First-principles data

* Mg₃ZnSe₄ (Pm-3m): SevenNet-0 (machine-learned potential) lowest zone-center optical phonon frequency (negative if imaginary) 39.85 cm-1
* BaSrZr₂O₆ (P4/mmm), -4.5% isotropic strain within the (001) plane: SevenNet-0 (machine-learned potential) energy difference ΔE with respect to the unstrained lattice 74.13 meV atom⁻¹, avg. in-plane stress (+ = tension) -19.09 GPa
* Na₂NbPO₆ (R32): MACE-MPA-0+D3(BJ) (machine-learned potential) lowest zone-center optical phonon frequency (negative if imaginary) -230.5 cm-1
* PtSTe, sheet: DFT (PBEsol) density of states N(E) averaged over approximately EF ± 0.2 eV 1.160 states/eV per atom